Q: What does r²SCAN give for orthorhombic titanium nickel arsenide Ti4Ni2As3 [Amm2]?
A: The average Bader volume of Ti is 10.9 Å³, the average Bader volume of Ni is 13.1 Å³ and the average Bader volume of As is 19.8 Å³.

Task: estimate the r2SCAN+rVV10 result for CdI2-type silicon disulfide.
Answer: average Bader volume of Si 5.3 Å³ and average Bader volume of S 24.8 Å³

Q: What does r²SCAN give for U2Pt2Sn [P42/mnm]?
A: The average Bader volume of U is 20.3 Å³, the average Bader volume of Pt is 23.4 Å³ and the average Bader volume of Sn is 25.5 Å³.

Task: estimate the r²SCAN result for tetragonal Hf-Pd compound HfPd7 [I4/mmm].
Answer: average Bader volume of Hf 12.0 Å³ and average Bader volume of Pd 15.9 Å³

Q: What does r²SCAN give for monoclinic Ag-In-Ga compound Ag2InGa2 [C2/m]?
A: The average Bader volume of Ag is 20.6 Å³, the average Bader volume of In is 23.9 Å³ and the average Bader volume of Ga is 18.5 Å³.

Task: estimate the r2SCAN+rVV10 result for monoclinic C4H2N5O6Rb [Pc].
Answer: average Bader volume of Rb 25.0 Å³, average Bader volume of C 6.9 Å³, average Bader volume of O 16.0 Å³, average Bader volume of N 10.8 Å³ and average Bader volume of H 3.6 Å³

Task: estimate the r²SCAN result for monoclinic La-Ir-Pt compound La8Ir2Pt3 [C2/m].
Answer: average Bader volume of La 31.1 Å³, average Bader volume of Ir 35.7 Å³ and average Bader volume of Pt 35.0 Å³

Q: What does r²SCAN give for rhombohedral Y-Co-Ni-Ga compound YCo2NiGa4 [R-3m]?
A: The average Bader volume of Y is 16.5 Å³, the average Bader volume of Co is 14.3 Å³, the average Bader volume of Ni is 12.0 Å³ and the average Bader volume of Ga is 15.9 Å³.

Task: estimate the r2SCAN+rVV10 result for NaTlBr3 [C2/c].
Answer: average Bader volume of Na 10.7 Å³, average Bader volume of Tl 25.8 Å³ and average Bader volume of Br 40.0 Å³

Q: What does r²SCAN give for Zr4Co2In3Ga2 [P2/m]?
A: The average Bader volume of Zr is 15.4 Å³, the average Bader volume of Co is 16.6 Å³, the average Bader volume of In is 24.6 Å³ and the average Bader volume of Ga is 20.9 Å³.

Task: estimate the r2SCAN+rVV10 result for C18H17FO4 [P-1].
Answer: average Bader volume of C 9.4 Å³, average Bader volume of H 6.0 Å³, average Bader volume of O 14.6 Å³ and average Bader volume of F 16.9 Å³

Task: estimate the r²SCAN result for tetragonal Mg-Pd-Ag compound MgPd12Ag3 [P4/mmm].
Answer: average Bader volume of Mg 5.3 Å³, average Bader volume of Pd 16.3 Å³ and average Bader volume of Ag 14.8 Å³

Task: estimate the r2SCAN+rVV10 result for monoclinic Nb2NiSe4S2 [C2/m].
Answer: average Bader volume of Ni 12.6 Å³, average Bader volume of Nb 12.6 Å³, average Bader volume of Se 25.6 Å³ and average Bader volume of S 22.8 Å³

Task: estimate the r²SCAN result for orthorhombic Pt-Au-In compound PtAu14In [Amm2].
Answer: average Bader volume of Pt 18.4 Å³, average Bader volume of Au 17.7 Å³ and average Bader volume of In 14.6 Å³

Task: estimate the r²SCAN result for hexagonal lithium cadmium borate.
Answer: average Bader volume of Li 3.0 Å³, average Bader volume of Cd 15.3 Å³, average Bader volume of B 1.6 Å³ and average Bader volume of O 15.0 Å³

Q: What does r²SCAN give for orthorhombic SrWON2 [Pmc21]?
A: The average Bader volume of Sr is 15.8 Å³, the average Bader volume of W is 9.7 Å³, the average Bader volume of O is 12.4 Å³ and the average Bader volume of N is 13.5 Å³.

Q: What does r²SCAN give for Sc6Ir5Au [Cmmm]?
A: The average Bader volume of Sc is 9.7 Å³, the average Bader volume of Ir is 24.5 Å³ and the average Bader volume of Au is 23.5 Å³.

Q: What does r²SCAN give for monoclinic Mg-Ni-In compound MgNi2In2 [P21/m]?
A: The average Bader volume of Mg is 6.2 Å³, the average Bader volume of Ni is 18.1 Å³ and the average Bader volume of In is 21.7 Å³.

Q: What does r²SCAN give for tetragonal Pd-Au-Zn compound PdAu4Zn5 [P4/mmm]?
A: The average Bader volume of Pd is 16.9 Å³, the average Bader volume of Au is 19.9 Å³ and the average Bader volume of Zn is 11.3 Å³.

Q: What does r2SCAN+rVV10 give for Cs2AuHCl6 [I4/mmm]?
A: The average Bader volume of Cs is 37.3 Å³, the average Bader volume of Au is 19.0 Å³, the average Bader volume of H is 2.5 Å³ and the average Bader volume of Cl is 29.8 Å³.

Task: estimate the r²SCAN result for tetragonal K2SbF6 [P42/mnm].
Answer: average Bader volume of K 20.4 Å³, average Bader volume of Sb 11.6 Å³ and average Bader volume of F 18.5 Å³

Task: estimate the r²SCAN result for K2LiIF6 [P-1].
Answer: average Bader volume of K 19.4 Å³, average Bader volume of Li 3.6 Å³, average Bader volume of I 25.9 Å³ and average Bader volume of F 17.2 Å³

Task: estimate the r2SCAN+rVV10 result for cubic antiperovskite Sr3SnO.
Answer: average Bader volume of Sr 20.3 Å³, average Bader volume of Sn 56.9 Å³ and average Bader volume of O 16.7 Å³

Task: estimate the r²SCAN result for monoclinic titanium niobium sulfide TiNb2S4 [C2/m].
Answer: average Bader volume of Ti 9.9 Å³, average Bader volume of Nb 13.3 Å³ and average Bader volume of S 21.7 Å³